First-principles data

Calculations on SiCl₂I(a) → SiClI(a) + Cl(a) on the Si-terminated (112) face of the tetragonal polymorph of MoSi₂ with rev-vdW-DF2 (remark: the saddle has no imaginary mode on a rigid slab) yield a transition-state Cl–Si bond length for the bond being broken of 2.56 Å, a net Bader charge of the adsorbate at the transition state of -0.62 e and a ZPE correction to the forward barrier of -0.02 eV.